Formula	Space group	System	Theory	Result
BeZnS2	#115	-3% biaxial strain in the (001) plane	r2SCAN	lattice parameter along the a axis 3.501 Å; c 5.336 Å; density 3.516 g/cm^3; average nearest-neighbour interatomic distance 2.160 Å; smallest first-neighbour distance of zinc 2.292 Å; maximum first-shell Zn–neighbour separation r_max 2.292 Å
BeZn2S3	P3m1	-	r2SCAN	lattice parameter along the a axis 3.691 Å; c 9.077 Å; density 3.659 g/cm^3; average nearest-neighbour interatomic distance 2.216 Å